Simulation summary

Task: estimate the r²SCAN+rVV10 result for bare Cu(110) following iodine adsorption, 2.8 × 10¹⁴ cm⁻² I added (0.72 nm^2 surface supercell) (remark: from a provisional projection).
Answer: pre-modification mean ICOHP of the Cu-Cu back bonds that survive, at surface Cu that becomes bonded to 1 added I -0.93 eV and average back-bond ICOHP to Cu after surface modification (unbroken bonds, surface Cu with 1 added I) -0.90 eV